First-principles data

Crystal & Space group & System & Method & Remark & Result \\
\hline
LaPdGa & P-62m & - & MS-B86bl & doubtful: it includes the strain energy of another functional's geometry & formation enthalpy -0.9 eV/atom \\
Sc2HfB6 & P6/mmm, #191 & neutral missing boron atom, 27-atom cell, from the pure elements & GGA-PBEsol & - & defect formation energy 3.8 eV \\
CsKPdH4 & I-4m2 & (100) surface, 9.1 Å film & GGA-PBEsol & - & calculated Eg^dir 2.731 eV \\
TiTaAl(10-10) surface & P63/mmc, #194 & 11.8 Å film & HSE & - & calculated band gap Eg 0.0 eV \\